First-principles data

Y2ZrS5 in Pnma, at 300 K by DFT (r2SCAN) => lattice thermal conductivity along the a axis within a single 100 nm grain 1.9 W/mK, intragrain lattice thermal conductivity along b for a grain size of 100 nm 2.5 W/mK, grain-interior phonon thermal conductivity parallel to c at 100 nm grain size 2.5 W/mK
PdCrF6 in P-1, for T = 300 K by r2SCAN+U => frequency below which phonons contribute 50% of κL in 100 nm grains 83 cm-1, frequency below which phonons contribute 90% of κL in 100 nm grains 198 cm-1
Na2CaP4O12 in P4/nbm, holes by HSE06 + SOC => absolute Seebeck coefficient S(T = 900 K) at doping level N = 1e+18 cm⁻³ 736 μV K⁻¹, absolute Seebeck coefficient S(T = 900 K) at doping level N = 1e+19 cm⁻³ 538 μV K⁻¹, absolute Seebeck coefficient S(T = 900 K) at doping level N = 1e+20 cm⁻³ 341 μV K⁻¹, absolute Seebeck coefficient S(T = 900 K) at doping level N = 1e+21 cm⁻³ 161 μV K⁻¹
CuCr4VSe8 in F-43m by r2SCAN and HSE06 => largest longitudinal piezoelectric stress constant 0.10 C/m², maximum longitudinal piezoelectric strain coefficient 1.4 pC/N, max. piezo charge constant d (shear mode) 2.4 pC/N, magnitude of the hydrostatic piezoelectric strain constant 0.0 pC/N, maximum g33 over all directions 9.5 mV m/N, maximum k_t² 0.1 %
Al2Si4O10(O2) in P-1 by r2SCAN and r2SCAN+rVV10 => highest infrared-active longitudinal optical mode frequency 1221 cm-1
Er3O2F5 in Pnma by DFT (r2SCAN) (remark: without LO-TO splitting) => highest-frequency Γ mode without LO–TO splitting 614 cm-1
SrSc2S4 in Pnma by r2SCAN + SOC => ratio of electrical conductivity to relaxation time at 900 K without doping 0.00014 ×10¹⁸ per Ω m s
CaCo3(P2O7)2 in P21/c by r2SCAN+U => magnetic moment per atom 0.00 Bohr magnetons per atom
CaAg6F8 in R-3, n-type carriers by r2SCAN + SOC (remark: The undoped crystal's own electrons and holes change the coefficient by 10 μV/K or more up to 10¹⁸ per cm³ at 900 K, and the second set's often at heavier doping and lower temperature too. Those values hang on the gap, and on giving electrons and holes the same relaxation time. r2SCAN usually makes a gap too narrow. HSE06 gives these bands a gap of 2.36 eV) => absolute Seebeck coefficient S(T = 300 K) at doping level N = 1e+18 cm⁻³ -414 μV K⁻¹, absolute Seebeck coefficient S(T = 300 K) at doping level N = 1e+19 cm⁻³ -222 μV K⁻¹, absolute Seebeck coefficient S(T = 300 K) at doping level N = 1e+20 cm⁻³ -74 μV K⁻¹
Dy2O3 in P-3m1, free holes by r2SCAN + SOC => maximum PF/τ at 300 K 13 ×10¹⁰ W/(m K² s), maximum PF/τ at 600 K 38 ×10¹⁰ W/(m K² s), maximum PF/τ at 900 K 60 ×10¹⁰ W/(m K² s)
Ga8BiAs7 in F-43m, arsenic 3d core state, reference: arsenic, in space group 166 by DFT (r2SCAN) => EB measured from E_VBM 40.76 eV, core-level shift (CLS) -0.94 eV, initial-state contribution to the core-level shift -1.16 eV, final-state contribution to the CLS 0.22 eV
La3Y13O24 in C2, for T = 300 K by DFT (r2SCAN) => median mean free path Λ of thermal energy carriers 110 nm, median group velocity of heat-carrying phonons 3.2 km s⁻¹, median τph (heat carriers) 29 ps
PtSi3P2 in P1, free holes by HSE06 + SOC => absolute Seebeck coefficient S(T = 900 K) at doping level N = 1e+18 cm⁻³ 623 μV K⁻¹, absolute Seebeck coefficient S(T = 900 K) at doping level N = 1e+19 cm⁻³ 456 μV K⁻¹, absolute Seebeck coefficient S(T = 900 K) at doping level N = 1e+20 cm⁻³ 268 μV K⁻¹, absolute Seebeck coefficient S(T = 900 K) at doping level N = 1e+21 cm⁻³ 114 μV K⁻¹
Sc2Te3 in Fddd by r2SCAN+rVV10 => vibrational Helmholtz free energy at 50 K 24 meV per atom, vibrational Helmholtz free energy at 100 K 18 meV per atom, vibrational Helmholtz free energy at 200 K -6 meV per atom, vibrational Helmholtz free energy at 298 K -41 meV per atom, vibrational Helmholtz free energy at 600 K -194 meV per atom, vibrational Helmholtz free energy at 1000 K -456 meV per atom
CoPdTeO6 in P-31c by r2SCAN+U => Co c-axis RMS displacement at 298 K 0.078 Å, rms displacement of Co perpendicular to c at 298 K 0.070 Å, Pd c-axis RMS displacement at 298 K 0.062 Å, rms displacement of Pd perpendicular to c at 298 K 0.050 Å, Te c-axis RMS displacement at 298 K 0.062 Å, rms displacement of Te perpendicular to c at 298 K 0.051 Å
perovskite KCuF3 in I4/mcm by r2SCAN and HSE06 => highest infrared-active longitudinal optical mode frequency 565 cm-1
Sr2Zn2O2SeS in P3m1 by DFT (r2SCAN) (remark: signs depend on the cell's orientation) => clamped-ion electro-optic coefficient r33 -1.11 pm/V, clamped-ion electro-optic coefficient r51 -0.13 pm/V, clamped-ion electro-optic coefficient r13 -0.10 pm/V, clamped-ion electro-optic coefficient r22 -0.12 pm/V
SrHfGeO5 in C2/c by DFT (r2SCAN) => per-axis rms displacement of Sr atoms from equilibrium at 0 K 0.045 Å, per-axis rms displacement of Hf atoms from equilibrium at 0 K 0.029 Å, per-axis rms displacement of Ge atoms from equilibrium at 0 K 0.034 Å, per-axis rms displacement of O atoms from equilibrium at 0 K 0.058 Å
Y2(CO3)3 in I213 by DFT (r2SCAN) => calculated band gap 6.45 eV
TeO2 in C2/c, free holes by r2SCAN + SOC => absolute Seebeck coefficient S(T = 600 K) at doping level N = 1e+18 cm⁻³ 627 μV K⁻¹, absolute Seebeck coefficient S(T = 600 K) at doping level N = 1e+19 cm⁻³ 429 μV K⁻¹, absolute Seebeck coefficient S(T = 600 K) at doping level N = 1e+20 cm⁻³ 238 μV K⁻¹, absolute Seebeck coefficient S(T = 600 K) at doping level N = 1e+21 cm⁻³ 91 μV K⁻¹
V2MoF8 in C2/m, at 300 K by r2SCAN+U => lattice thermal conductivity along the a axis within a single 100 nm grain 3.7 W/mK, intragrain lattice thermal conductivity along b for a grain size of 100 nm 5.2 W/mK, grain-interior phonon thermal conductivity parallel to c at 100 nm grain size 3.7 W/mK
MgAgAs-type ErNiSb by r2SCAN + SOC (remark: The undoped crystal's own electrons and holes change the coefficient by 10 μV/K or more up to 10¹⁹ per cm³ at 600 K and up to 10²⁰ at 900 K, and the second set's often at heavier doping and lower temperature too. Those values hang on the gap, and on giving electrons and holes the same relaxation time. In the DFT code and without spin-orbit coupling, HSE06 gives these bands a gap of 0.42 eV) => undoped Seebeck coefficient at 300 K 144 μV K⁻¹, undoped Seebeck coefficient at 600 K 61 μV K⁻¹, undoped Seebeck coefficient at 900 K 29 μV K⁻¹
CaSiF6 in R-3 by DFT (r2SCAN) => specific heat cv at 298 K 0.828 J/(g K)
TlAgS in Pnma, free holes by r2SCAN + SOC (remark: The undoped crystal's own electrons and holes change the coefficient by 10 μV/K or more up to 10¹⁸ per cm³ at 600 K and up to 10¹⁹ at 900 K, and the second set's often at heavier doping and lower temperature too. Those values, of which some even have their sign reversed, hang on the gap, and on giving electrons and holes the same relaxation time. r2SCAN usually makes a gap too narrow. HSE06 gives these bands a gap of 0.98 eV) => absolute Seebeck coefficient S(T = 300 K) at doping level N = 1e+18 cm⁻³ 501 μV K⁻¹, absolute Seebeck coefficient S(T = 300 K) at doping level N = 1e+19 cm⁻³ 305 μV K⁻¹, absolute Seebeck coefficient S(T = 300 K) at doping level N = 1e+20 cm⁻³ 128 μV K⁻¹, absolute Seebeck coefficient S(T = 300 K) at doping level N = 1e+21 cm⁻³ 50 μV K⁻¹